- rhombohedral Hf2Ti3Rh (R-3m): DFT (PBEsol) (remark: without LO-TO splitting) highest zone-center phonon frequency 345 cm-1
- trigonal Hf2SnS2Se4 (P3m1), +2% uniaxial deformation along [11-20]: rVV10 (remark: without LO-TO splitting) highest zone-center phonon frequency 302 cm-1